Compound & System & Method & Remark & Result \\
\hline
bimolecular gas-phase addition step NH$_3$ + MoO$_2$I$_2$ → MoO(NH$_2$)(OH)I$_2$ & - & transition-state theory with Eckart tunneling on ωB97M-V//ωB97X-D3(BJ) & not checked against measurements; may be far slower at low pressure & log10 of the high-pressure-limit rate constant (cm³ molecule⁻¹ s⁻¹) at 100 °C -27.6; log10 of the high-pressure-limit rate constant (cm³ molecule⁻¹ s⁻¹) at 200 °C -24.7; log10 of the high-pressure-limit rate constant (cm³ molecule⁻¹ s⁻¹) at 300 °C -22.8; log10 of the high-pressure-limit rate constant (cm³ molecule⁻¹ s⁻¹) at 400 °C -21.3 \\
gas-phase oxidative addition Ir(MeCp) + CH3OH → IrH(CH3O)(MeCp) & - & transition-state theory with Eckart tunneling on PW6B95-D3(BJ)//ωB97X-D3(BJ) & the same calculation in ωB97M-V missed its lab check on rates; needs a change of spin, so may be far slower; overstated, as the saddle lies below the reactants; may be far slower at low pressure; strong spin-orbit coupling is left out & log₁₀ k$_∞$ at 100 °C (singlet PES, k$_∞$ in cm³ molec⁻¹ s⁻¹) -9.4; log₁₀ k$_∞$ at 200 °C (singlet PES, k$_∞$ in cm³ molec⁻¹ s⁻¹) -9.4; log₁₀ k$_∞$ at 300 °C (singlet PES, k$_∞$ in cm³ molec⁻¹ s⁻¹) -9.7; log₁₀ k$_∞$ at 400 °C (singlet PES, k$_∞$ in cm³ molec⁻¹ s⁻¹) -10.3 \\
the gas-phase addition MoO2I2 + H2 → Mo(OH)2I2 & - & transition-state theory with Eckart tunneling on ωB97M-V//ωB97X-D3(BJ) & not checked against measurements; needs a change of spin, so may be far slower; may be far slower at low pressure; a path in another spin may be far faster & log₁₀ k$_∞$ at 100 °C (singlet PES, k$_∞$ in cm³ molec⁻¹ s⁻¹) -40.6; log₁₀ k$_∞$ at 200 °C (singlet PES, k$_∞$ in cm³ molec⁻¹ s⁻¹) -35.8; log₁₀ k$_∞$ at 300 °C (singlet PES, k$_∞$ in cm³ molec⁻¹ s⁻¹) -32.0; log₁₀ k$_∞$ at 400 °C (singlet PES, k$_∞$ in cm³ molec⁻¹ s⁻¹) -29.2 \\
the gas-phase silylation SiH2Cl2 + SiHCl3 → SiHCl2SiCl3 + H2 & - & transition-state theory with Eckart tunneling on PW6B95-D3(BJ)//ωB97X-D3(BJ) & not checked against measurements & log10 of the high-pressure-limit rate constant (cm³ molecule⁻¹ s⁻¹) at 100 °C -51.0; log10 of the high-pressure-limit rate constant (cm³ molecule⁻¹ s⁻¹) at 200 °C -43.3; log10 of the high-pressure-limit rate constant (cm³ molecule⁻¹ s⁻¹) at 300 °C -38.2; log10 of the high-pressure-limit rate constant (cm³ molecule⁻¹ s⁻¹) at 400 °C -34.6 \\
gas-phase formation of SiI(CH$_3$)$_3$ and H$_2$ from SiH(CH$_3$)$_3$ and HI by protonolysis & - & transition-state theory with Eckart tunneling on r2SCAN-D4//ωB97X-D3(BJ) & the same calculation in ωB97M-V missed its lab check on rates & log10 of the high-pressure-limit rate constant (cm³ molecule⁻¹ s⁻¹) at 100 °C -28.1; log10 of the high-pressure-limit rate constant (cm³ molecule⁻¹ s⁻¹) at 200 °C -24.9; log10 of the high-pressure-limit rate constant (cm³ molecule⁻¹ s⁻¹) at 300 °C -22.8; log10 of the high-pressure-limit rate constant (cm³ molecule⁻¹ s⁻¹) at 400 °C -21.2 \\
the gas-phase reaction WCl5 + Si(OCH3)(OSiH3)3 → W(CH3O)Cl4 + SiCl(OSiH3)3 & second reactant: a molecular model of a methoxy group; surface modeled: silica & transition-state theory with Eckart tunneling on PBE0-D3(BJ)//ωB97X-D3(BJ) & not checked against measurements; strong spin-orbit coupling is left out & log10 of the high-pressure-limit rate constant (cm³ molecule⁻¹ s⁻¹) at 100 °C -21.6; log10 of the high-pressure-limit rate constant (cm³ molecule⁻¹ s⁻¹) at 200 °C -20.7; log10 of the high-pressure-limit rate constant (cm³ molecule⁻¹ s⁻¹) at 300 °C -20.1; log10 of the high-pressure-limit rate constant (cm³ molecule⁻¹ s⁻¹) at 400 °C -19.6 \\
gas-phase protolysis Pt(CH3)2(cod) + N2H4 → Pt(NH2NH)(CH3)(cod) + CH4 & cod: 1,5-cyclooctadiene & transition-state theory with Eckart tunneling on r2SCAN-D4//ωB97X-D3(BJ) & the same calculation in ωB97M-V missed its lab check on rates & log10 of the high-pressure-limit rate constant (cm³ molecule⁻¹ s⁻¹) at 100 °C -32.7; log10 of the high-pressure-limit rate constant (cm³ molecule⁻¹ s⁻¹) at 200 °C -29.2; log10 of the high-pressure-limit rate constant (cm³ molecule⁻¹ s⁻¹) at 300 °C -26.7; log10 of the high-pressure-limit rate constant (cm³ molecule⁻¹ s⁻¹) at 400 °C -24.9 \\
SiHI$_2$ + HCl abstraction channel of the gas-phase Cl + SiH$_2$I$_2$ reaction & - & transition-state theory with Eckart tunneling on PW6B95-D3(BJ)//ωB97X-D3(BJ) & a lower saddle may exist; overstated, as the saddle lies below the reactants & log10 of the high-pressure-limit rate constant (cm³ molecule⁻¹ s⁻¹) at 100 °C -10.3; log10 of the high-pressure-limit rate constant (cm³ molecule⁻¹ s⁻¹) at 200 °C -10.5; log10 of the high-pressure-limit rate constant (cm³ molecule⁻¹ s⁻¹) at 300 °C -10.6; log10 of the high-pressure-limit rate constant (cm³ molecule⁻¹ s⁻¹) at 400 °C -10.7 \\
homogeneous gas-phase silylation step WF$_6$ + SiH$_4$ → W(SiH$_3$)F$_5$ + HF & - & transition-state theory with Eckart tunneling on CCSD(T)//ωB97X-D3(BJ) & not checked against measurements; its basis overbinds saddles with such heavy atoms, so the barrier is probably too low & log10 of the high-pressure-limit rate constant (cm³ molecule⁻¹ s⁻¹) at 100 °C -43.3; log10 of the high-pressure-limit rate constant (cm³ molecule⁻¹ s⁻¹) at 200 °C -36.8; log10 of the high-pressure-limit rate constant (cm³ molecule⁻¹ s⁻¹) at 300 °C -32.5; log10 of the high-pressure-limit rate constant (cm³ molecule⁻¹ s⁻¹) at 400 °C -29.4 \\
gas-phase reaction WCl5 + Si(OH)(CH3)(OSiH3)2 → W(OSi(CH3)(OSiH3)2)Cl4 + HCl & second reactant: a molecular model of a silanol beside a methyl; surface modeled: a low-k organosilicate & transition-state theory with Eckart tunneling on PW6B95-D3(BJ)//ωB97X-D3(BJ) & not checked against measurements; overstated, as the saddle lies below the reactants; strong spin-orbit coupling is left out & log10 of the high-pressure-limit rate constant (cm³ molecule⁻¹ s⁻¹) at 100 °C -13.7; log10 of the high-pressure-limit rate constant (cm³ molecule⁻¹ s⁻¹) at 200 °C -14.3; log10 of the high-pressure-limit rate constant (cm³ molecule⁻¹ s⁻¹) at 300 °C -14.7; log10 of the high-pressure-limit rate constant (cm³ molecule⁻¹ s⁻¹) at 400 °C -14.9 \\
Nb(CH$_3$)$_3$Cl + HCl abstraction channel of the gas-phase H + Nb(CH$_3$)$_3$Cl$_2$ reaction & - & transition-state theory with Eckart tunneling on PW6B95-D3(BJ)//ωB97X-D3(BJ) & not checked against measurements & log10 of the high-pressure-limit rate constant (cm³ molecule⁻¹ s⁻¹) at 100 °C -12.5; log10 of the high-pressure-limit rate constant (cm³ molecule⁻¹ s⁻¹) at 200 °C -12.0; log10 of the high-pressure-limit rate constant (cm³ molecule⁻¹ s⁻¹) at 300 °C -11.6; log10 of the high-pressure-limit rate constant (cm³ molecule⁻¹ s⁻¹) at 400 °C -11.4 \\
gas-phase ligand exchange Ru(C2H5)Cp(CO)2 + SiH2Cl2 → RuHCp(CO)2 + SiHCl2CH2CH3 & - & transition-state theory with Eckart tunneling on ωB97M-V//ωB97X-D3(BJ) & not checked against measurements; part of the path wasn't followed, so the barrier may be higher & log10 of the high-pressure-limit rate constant (cm³ molecule⁻¹ s⁻¹) at 100 °C -40.1; log10 of the high-pressure-limit rate constant (cm³ molecule⁻¹ s⁻¹) at 200 °C -35.0; log10 of the high-pressure-limit rate constant (cm³ molecule⁻¹ s⁻¹) at 300 °C -31.6; log10 of the high-pressure-limit rate constant (cm³ molecule⁻¹ s⁻¹) at 400 °C -29.2 \\
homogeneous gas-phase silylation step WF$_6$ + SiHCl$_3$ → W(SiCl$_3$)F$_5$ + HF & - & transition-state theory with Eckart tunneling on ωB97M-V//ωB97X-D3(BJ) & not checked against measurements & log10 of the high-pressure-limit rate constant (cm³ molecule⁻¹ s⁻¹) at 100 °C -47.2; log10 of the high-pressure-limit rate constant (cm³ molecule⁻¹ s⁻¹) at 200 °C -40.3; log10 of the high-pressure-limit rate constant (cm³ molecule⁻¹ s⁻¹) at 300 °C -35.8; log10 of the high-pressure-limit rate constant (cm³ molecule⁻¹ s⁻¹) at 400 °C -32.5 \\
gas-phase reaction HfCp2Cl2 + C6H5OH → Hf(OC6H5)CpCl2 + CpH & second reactant: a molecular model of a phenolic hydroxyl; surface modeled: an oxidised carbon mask, or a resist & transition-state theory with Eckart tunneling on r2SCAN-D4//ωB97X-D3(BJ) & not checked against measurements; part of the path wasn't followed, so the barrier may be higher & log10 of the high-pressure-limit rate constant (cm³ molecule⁻¹ s⁻¹) at 100 °C -22.7; log10 of the high-pressure-limit rate constant (cm³ molecule⁻¹ s⁻¹) at 200 °C -21.4; log10 of the high-pressure-limit rate constant (cm³ molecule⁻¹ s⁻¹) at 300 °C -20.5; log10 of the high-pressure-limit rate constant (cm³ molecule⁻¹ s⁻¹) at 400 °C -19.8 \\
gas-phase reaction MoO2Br2 + SiH3OH → MoO2(OSiH3)Br + HBr & second reactant: a molecular model of a lone silanol, in its smallest model; surface modeled: silica & transition-state theory with Eckart tunneling on ωB97M-V//ωB97X-D3(BJ) & not checked against measurements & log10 of the high-pressure-limit rate constant (cm³ molecule⁻¹ s⁻¹) at 100 °C -20.0; log10 of the high-pressure-limit rate constant (cm³ molecule⁻¹ s⁻¹) at 200 °C -18.9; log10 of the high-pressure-limit rate constant (cm³ molecule⁻¹ s⁻¹) at 300 °C -18.2; log10 of the high-pressure-limit rate constant (cm³ molecule⁻¹ s⁻¹) at 400 °C -17.6 \\
the gas-phase addition Ta((CH3)3CN)(N(CH3)2)3 + H2 → TaH((CH3)3CNH)(N(CH3)2)3 & - & transition-state theory with Eckart tunneling on PBE0-D3(BJ)//ωB97X-D3(BJ) & not checked against measurements; may be far slower at low pressure & log10 of the high-pressure-limit rate constant (cm³ molecule⁻¹ s⁻¹) at 100 °C -25.5; log10 of the high-pressure-limit rate constant (cm³ molecule⁻¹ s⁻¹) at 200 °C -22.8; log10 of the high-pressure-limit rate constant (cm³ molecule⁻¹ s⁻¹) at 300 °C -20.9; log10 of the high-pressure-limit rate constant (cm³ molecule⁻¹ s⁻¹) at 400 °C -19.5 \\
gas-phase oxidative addition Pt(CH3)2(cod) + NH3 → PtH(CH3)2(NH2)(cod) & cod: 1,5-cyclooctadiene & transition-state theory with Eckart tunneling on PBE0-D3(BJ)//ωB97X-D3(BJ) & the same calculation in ωB97M-V missed its lab check on rates; may be far slower at low pressure & log10 of the high-pressure-limit rate constant (cm³ molecule⁻¹ s⁻¹) at 100 °C -41.9; log10 of the high-pressure-limit rate constant (cm³ molecule⁻¹ s⁻¹) at 200 °C -35.9; log10 of the high-pressure-limit rate constant (cm³ molecule⁻¹ s⁻¹) at 300 °C -32.0; log10 of the high-pressure-limit rate constant (cm³ molecule⁻¹ s⁻¹) at 400 °C -29.2 \\
the gas-phase addition MoO2I2 + SiH4 → MoH(O)(SiH3O)I2 & - & transition-state theory with Eckart tunneling on ωB97M-V//ωB97X-D3(BJ) & not checked against measurements; may be far slower at low pressure & log10 of the high-pressure-limit rate constant (cm³ molecule⁻¹ s⁻¹) at 100 °C -25.6; log10 of the high-pressure-limit rate constant (cm³ molecule⁻¹ s⁻¹) at 200 °C -23.0; log10 of the high-pressure-limit rate constant (cm³ molecule⁻¹ s⁻¹) at 300 °C -21.3; log10 of the high-pressure-limit rate constant (cm³ molecule⁻¹ s⁻¹) at 400 °C -20.1 \\
gas-phase abstraction Ir(MeCp)(cod) + CH3 → Ir(cyclo[C(CH2)CHCHCHCH])(cod) + CH4 & cod: 1,5-cyclooctadiene & transition-state theory with Eckart tunneling on ωB97M-V//ωB97X-D3(BJ) & not checked against measurements & log10 of the high-pressure-limit rate constant (cm³ molecule⁻¹ s⁻¹) at 100 °C -19.1; log10 of the high-pressure-limit rate constant (cm³ molecule⁻¹ s⁻¹) at 200 °C -18.2; log10 of the high-pressure-limit rate constant (cm³ molecule⁻¹ s⁻¹) at 300 °C -17.5; log10 of the high-pressure-limit rate constant (cm³ molecule⁻¹ s⁻¹) at 400 °C -16.9 \\
the gas-phase ligand exchange Cu(acac)2 + SiH2Cl2 → Cu(acac)Cl + SiH2ClOC(CH3)(CHC(CH3)(O)) & acac: acetylacetonate & transition-state theory with Eckart tunneling on ωB97M-V//ωB97X-D3(BJ) & not checked against measurements & log10 of the high-pressure-limit rate constant (cm³ molecule⁻¹ s⁻¹) at 100 °C -23.1; log10 of the high-pressure-limit rate constant (cm³ molecule⁻¹ s⁻¹) at 200 °C -21.6; log10 of the high-pressure-limit rate constant (cm³ molecule⁻¹ s⁻¹) at 300 °C -20.6; log10 of the high-pressure-limit rate constant (cm³ molecule⁻¹ s⁻¹) at 400 °C -19.9 \\
the gas-phase reaction Hf(CH3O)3Cp + Si(OH)(NH2)3 → Hf(OSi(NH2)3)(CH3O)3 + CpH & second reactant: a molecular model of a silanol on nitride; surface modeled: silicon nitride & transition-state theory with Eckart tunneling on PW6B95-D3(BJ)//ωB97X-D3(BJ) & not checked against measurements; another of the model's groups binds in the highest saddle, which may lie too low & log10 of the high-pressure-limit rate constant (cm³ molecule⁻¹ s⁻¹) at 100 °C -19.2; log10 of the high-pressure-limit rate constant (cm³ molecule⁻¹ s⁻¹) at 200 °C -18.9; log10 of the high-pressure-limit rate constant (cm³ molecule⁻¹ s⁻¹) at 300 °C -18.6; log10 of the high-pressure-limit rate constant (cm³ molecule⁻¹ s⁻¹) at 400 °C -18.3 \\
the gas-phase reaction Hf(MeCp)2(CH3)2 + Si(OH)2(OSiH3)2 → Hf(OSi(OH)(OSiH3)2)(MeCp)(CH3)2 + MeCpH & second reactant: a molecular model of a geminal silanol; surface modeled: silica; MeCpH: 1-methylcyclopentadiene & transition-state theory with Eckart tunneling on ωB97M-V//ωB97X-D3(BJ) & not checked against measurements; part of the path wasn't followed, so the barrier may be higher & log10 of the high-pressure-limit rate constant (cm³ molecule⁻¹ s⁻¹) at 100 °C -23.7; log10 of the high-pressure-limit rate constant (cm³ molecule⁻¹ s⁻¹) at 200 °C -22.5; log10 of the high-pressure-limit rate constant (cm³ molecule⁻¹ s⁻¹) at 300 °C -21.6; log10 of the high-pressure-limit rate constant (cm³ molecule⁻¹ s⁻¹) at 400 °C -21.0 \\
oxo-transfer reaction WOF$_4$ + CO → WF$_4$ + CO$_2$ in the gas phase & - & transition-state theory with Eckart tunneling on PW6B95-D3(BJ)//ωB97X-D3(BJ) & the same calculation in ωB97M-V missed its lab check on rates; part of the path wasn't followed, so the barrier may be higher; a far lower saddle may exist & log10 of the high-pressure-limit rate constant (cm³ molecule⁻¹ s⁻¹) at 100 °C -36.1; log10 of the high-pressure-limit rate constant (cm³ molecule⁻¹ s⁻¹) at 200 °C -31.3; log10 of the high-pressure-limit rate constant (cm³ molecule⁻¹ s⁻¹) at 300 °C -28.2; log10 of the high-pressure-limit rate constant (cm³ molecule⁻¹ s⁻¹) at 400 °C -26.0 \\
oxo-transfer reaction RhCl(CO) + N$_2$O → RhOCl(CO) + N$_2$ in the gas phase & - & transition-state theory with Eckart tunneling on CCSD(T)//ωB97X-D3(BJ) & the same calculation in ωB97M-V missed its lab check on rates; its basis overbinds saddles with such heavy atoms, so the barrier is probably too low & log10 of the high-pressure-limit rate constant (cm³ molecule⁻¹ s⁻¹) at 100 °C -25.0; log10 of the high-pressure-limit rate constant (cm³ molecule⁻¹ s⁻¹) at 200 °C -22.3; log10 of the high-pressure-limit rate constant (cm³ molecule⁻¹ s⁻¹) at 300 °C -20.6; log10 of the high-pressure-limit rate constant (cm³ molecule⁻¹ s⁻¹) at 400 °C -19.3 \\
gas-phase reaction MoO2Br2 + cyclo[NHSiH2NHSiH2] → MoO2(cyclo[NSiH2NHSiH2])Br + HBr & second reactant: a molecular model of a silazane ring of two Si; surface modeled: silicon nitride & transition-state theory with Eckart tunneling on PW6B95-D3(BJ)//ωB97X-D3(BJ) & not checked against measurements; a structure keeps a stray imaginary mode & log10 of the high-pressure-limit rate constant (cm³ molecule⁻¹ s⁻¹) at 100 °C -22.3; log10 of the high-pressure-limit rate constant (cm³ molecule⁻¹ s⁻¹) at 200 °C -20.8; log10 of the high-pressure-limit rate constant (cm³ molecule⁻¹ s⁻¹) at 300 °C -19.8; log10 of the high-pressure-limit rate constant (cm³ molecule⁻¹ s⁻¹) at 400 °C -19.0 \\
gas-phase protolysis Mo(CH2CHCH2)Cp(CO)2 + HCOOH → Mo(CH2CHCH2)(HCOO)(CO)2 + CpH & - & transition-state theory with Eckart tunneling on ωB97M-V//ωB97X-D3(BJ) & this method missed its lab check on rates; part of the path wasn't followed, so the barrier may be higher & log10 of the high-pressure-limit rate constant (cm³ molecule⁻¹ s⁻¹) at 100 °C -36.6; log10 of the high-pressure-limit rate constant (cm³ molecule⁻¹ s⁻¹) at 200 °C -32.1; log10 of the high-pressure-limit rate constant (cm³ molecule⁻¹ s⁻¹) at 300 °C -29.1; log10 of the high-pressure-limit rate constant (cm³ molecule⁻¹ s⁻¹) at 400 °C -26.9 \\
formation of GeCl$_3$SiCl$_3$ from GeCl$_4$ and SiCl$_2$ via gas-phase insertion & - & transition-state theory with Eckart tunneling on r2SCAN-D4//ωB97X-D3(BJ) & the same calculation in ωB97M-V missed its lab check on rates; may be far slower at low pressure & log10 of the high-pressure-limit rate constant (cm³ molecule⁻¹ s⁻¹) at 100 °C -16.8; log10 of the high-pressure-limit rate constant (cm³ molecule⁻¹ s⁻¹) at 200 °C -16.3; log10 of the high-pressure-limit rate constant (cm³ molecule⁻¹ s⁻¹) at 300 °C -16.0; log10 of the high-pressure-limit rate constant (cm³ molecule⁻¹ s⁻¹) at 400 °C -15.8 \\
homogeneous gas-phase silylation step Al(C$_2$H$_5$)$_3$ + Si$_2$H$_6$ → Al(C$_2$H$_5$)$_2$(SiH$_3$) + SiH$_3$CH$_2$CH$_3$ & - & transition-state theory with Eckart tunneling on r2SCAN-D4//ωB97X-D3(BJ) & not checked against measurements & log10 of the high-pressure-limit rate constant (cm³ molecule⁻¹ s⁻¹) at 100 °C -30.1; log10 of the high-pressure-limit rate constant (cm³ molecule⁻¹ s⁻¹) at 200 °C -26.9; log10 of the high-pressure-limit rate constant (cm³ molecule⁻¹ s⁻¹) at 300 °C -24.8; log10 of the high-pressure-limit rate constant (cm³ molecule⁻¹ s⁻¹) at 400 °C -23.3 \\
gas-phase reaction MoCp2 + SiH3OH → MoH(OSiH3)Cp2 & second reactant: a molecular model of a lone silanol, in its smallest model; surface modeled: silica & transition-state theory with Eckart tunneling on r2SCAN-D4//ωB97X-D3(BJ) & not checked against measurements; needs a change of spin, so may be far slower & log₁₀ k$_∞$ at 100 °C (singlet PES, k$_∞$ in cm³ molec⁻¹ s⁻¹) -18.0; log₁₀ k$_∞$ at 200 °C (singlet PES, k$_∞$ in cm³ molec⁻¹ s⁻¹) -17.5; log₁₀ k$_∞$ at 300 °C (singlet PES, k$_∞$ in cm³ molec⁻¹ s⁻¹) -17.1; log₁₀ k$_∞$ at 400 °C (singlet PES, k$_∞$ in cm³ molec⁻¹ s⁻¹) -16.8 \\
gas-phase addition MoO2(acac)2 + NH3 → MoO(acac)2(NH2)(OH) & acac: acetylacetonate & transition-state theory with Eckart tunneling on PW6B95-D3(BJ)//ωB97X-D3(BJ) & not checked against measurements; may be far slower at low pressure & log10 of the high-pressure-limit rate constant (cm³ molecule⁻¹ s⁻¹) at 100 °C -33.1; log10 of the high-pressure-limit rate constant (cm³ molecule⁻¹ s⁻¹) at 200 °C -29.2; log10 of the high-pressure-limit rate constant (cm³ molecule⁻¹ s⁻¹) at 300 °C -26.6; log10 of the high-pressure-limit rate constant (cm³ molecule⁻¹ s⁻¹) at 400 °C -24.7 \\
homogeneous gas-phase silylation step MoO$_2$I$_2$ + SiH$_4$ → MoO$_2$(SiH$_3$)I + HI & - & transition-state theory with Eckart tunneling on CCSD(T)//ωB97X-D3(BJ) & not checked against measurements; its basis overbinds saddles with such heavy atoms, so the barrier is probably too low & log10 of the high-pressure-limit rate constant (cm³ molecule⁻¹ s⁻¹) at 100 °C -34.9; log10 of the high-pressure-limit rate constant (cm³ molecule⁻¹ s⁻¹) at 200 °C -30.2; log10 of the high-pressure-limit rate constant (cm³ molecule⁻¹ s⁻¹) at 300 °C -27.0; log10 of the high-pressure-limit rate constant (cm³ molecule⁻¹ s⁻¹) at 400 °C -24.8 \\
gas-phase reaction Hf(CH3O)(MeCp)2(CH3) + Si(NH2)4 → Hf(NHSi(NH2)3)(CH3O)(MeCp)2 + CH4 & second reactant: a molecular model of an amino group; surface modeled: silicon nitride & transition-state theory with Eckart tunneling on PW6B95-D3(BJ)//ωB97X-D3(BJ) & not checked against measurements & log10 of the high-pressure-limit rate constant (cm³ molecule⁻¹ s⁻¹) at 100 °C -25.8; log10 of the high-pressure-limit rate constant (cm³ molecule⁻¹ s⁻¹) at 200 °C -23.9; log10 of the high-pressure-limit rate constant (cm³ molecule⁻¹ s⁻¹) at 300 °C -22.6; log10 of the high-pressure-limit rate constant (cm³ molecule⁻¹ s⁻¹) at 400 °C -21.6 \\